Calculated properties

With r²SCAN+rVV10, we obtain for a single Ti adatom on Cu(100) a distance to the nearest Cu atom (at its lowest site) of 2.51 Å, a height above the clean surface's outermost atom (at its lowest site) of 1.76 Å, a Bader charge (at its lowest site) of 0.95 e and a magnitude of its Hirshfeld spin moment (at its lowest site) of 1.87 μB. With r²SCAN+rVV10, we obtain for a single Cu adatom on one layer of pseudomorphic Cu on Ir(111) (remark: the added element's arrangement is assumed) a distance to the nearest Cu atom (at the easiest hop's saddle) of 2.28 Å, a height above the clean surface's outermost atom (at the easiest hop's saddle) of 1.68 Å, a Bader charge (at the easiest hop's saddle) of -0.01 e and a magnitude of its Hirshfeld spin moment (at the easiest hop's saddle) of 0.00 μB. With r²SCAN+rVV10, we obtain for a single Co adatom on one layer of pseudomorphic Cu on Mo(110) (remark: the added element's arrangement is assumed) a distance to the nearest Cu atom (at the easiest hop's saddle) of 2.29 Å, a height above the clean surface's outermost atom (at the easiest hop's saddle) of 1.48 Å, a Bader charge (at the easiest hop's saddle) of 0.10 e and a magnitude of its Hirshfeld spin moment (at the easiest hop's saddle) of 2.17 μB. With DFT (PBEsol), we obtain for a single Cu adatom on two layers of pseudomorphic Cu on Rh(111) (remark: the added element's arrangement is assumed) a distance to the nearest Cu atom (at the easiest hop's saddle) of 2.29 Å, a height above the clean surface's outermost atom (at the easiest hop's saddle) of 1.68 Å, a Bader charge (at the easiest hop's saddle) of -0.02 e and a magnitude of its Hirshfeld spin moment (at the easiest hop's saddle) of 0.00 μB. With RPBE, we obtain for an isolated Ru adatom on 2 ML of pseudomorphic Cu on Co(0001) (remark: the added element's arrangement is assumed) a distance to the nearest Cu atom (at its lowest site) of 2.41 Å, a height above the clean surface's outermost atom (at its lowest site) of 1.87 Å, a Bader charge (at its lowest site) of 0.00 e and a magnitude of its Hirshfeld spin moment (at its lowest site) of 2.10 μB.